Computed values

When a C atom (bonded to 3 H and C; one of 2 alike) of intact adsorbed acetylacetone (enol) on bare GaN(10-10) (coverage 1.01 per nm²) is calculated with PBEsol ΔSCF on r²SCAN+rVV10 geometries (remark: its lab check passed, but had no case like this; at best metastable, as a reacted form is lower), the C 1s binding energy (referenced to the vacuum level of the adsorbate-free surface, calibrated to one measured line) is 289.54 eV.

We ran PBEsol on ZnTe [F-43m] (in shear on (111) along [-1-12], other stresses relaxed) and found that its true (Cauchy) shear stress when sheared by 21% is 4.74 GPa, its true (Cauchy) shear stress when sheared by 24.5% is 5.46 GPa, its true (Cauchy) shear stress when sheared by 28% is 6.01 GPa, its true (Cauchy) shear stress when sheared by 31.5% is 6.33 GPa, its true (Cauchy) shear stress when sheared by 35% is 6.39 GPa and its true (Cauchy) shear stress when sheared by 36.8% is 6.28 GPa.

When magnesium and titanium co-doped AlN, hexagonal BN-like polymorph with planarity enforced, 8.33% and 8.33% of cation sites respectively (clamped to the wurtzite phase's (0001) plane at +1% biaxial strain, one quasi-random Al40Mg4Ti4N48 cell) is calculated with r²SCAN+rVV10 (remark: not checked against measurements), the a is 3.178 Å and the cell length c is 4.355 Å.

When a short-circuited V(001)/PbZr0.5Ti0.5O3(001)/V(001) capacitor with a tetragonal P4mm film (17 cation planes thick, ending in PbO, ordered alloy, bcc V strained to fit the film, single domain, at the interface that the polarization points away from) is calculated with r²SCAN+rVV10 (remark: not checked against measurements; the electrode is strained by up to 5.3%; an interface reacted), the interfacial separation (outermost film cations to first electrode plane) is 2.49 Å, the buckling Δz of the first electrode plane is 0.06 Å, the Q_Bader/A of the electrode's nearer half is 9.23 e/nm², the average net Bader charge of the outermost O in the film is -1.35 e and the largest outward offset of the film's O from its terminal cation layer is 2.17 Å.

We ran r²SCAN on interstitial Ir in α-quartz SiO2 [P3221] (charge +3) (remark: such values missed their lab check; the frozen core may make Si's shifts 10 to 20% too large) and found that its initial-state ΔE_B(Si 2p) w.r.t. perfect crystal (avg. of 2 atoms at r = 2.8 Å from defect center, lower-valued of 2 site types at this r) is 3.39 eV, its mean Si 2p BE shift vs. defect-free bulk in the initial-state approximation (2 atoms 2.8 Å from the defect centre, higher-valued of 2 groups at this distance) is 3.52 eV and its average change in silicon 2p binding energy from its perfect-crystal value for 2 atoms 3.5 Å from the defect center (initial-state approximation) is 2.77 eV.

We ran HISS on nitrogen substituting for oxygen near the interface of amorphous Al2O3 on amorphous InGaZnO4 (5.2 Å into the amorphous Al2O3 from interface 2, at a site bonded to 3 Al) (remark: one site in one model; one charge is only metastable; a nearby site is lower; a lower state of another sort isn't counted; includes a wider rearrangement of the stack; not converged with the cell's size; an unsure charge correction; the same calculation in HSE06 missed its lab check) and found that its (+4/+3) charge transition level above the a-InGaZnO4 VBM is 3.61 eV.

We ran r²SCAN on Al_Si-H_i in zircon-type ZrSiO4 (charge 0, atom: O with 1 Al at 1.71 Å and 2 Zr at 2.04 to 2.21 Å, 1.7 Å from the defect) and found that its ground-state Bader charge of O is -1.43 e and its Δq_Bader(O) relative to the pristine bulk is 0.05 e.

We ran LAK ΔSCF on r²SCAN geometries on an O atom (neighbours Zn at 1.87 Å (which has 3 O), Zn at 1.89 Å (4 O), Zn at 1.89 Å (4 O), Zn at 2.20 Å (5 O); 3.66 Å from the defect) at an O vacancy (charge +2; the missing O was bonded to 4 Zn; nearest metals Zn at 2.3 Å, Zn at 2.4 Å, Zn at 2.6 Å, Zn at 3.3 Å and Zn at 3.4 Å) in a-GaZnO (Ga:Zn = 1:5) (remark: not checked against measurements; a learned potential made the glass; without the cell's charged background, about 0.2 eV higher per unit of positive charge) and found that its O 1s binding energy relative to the average for oxygen in the defect-free film is 0.57 eV.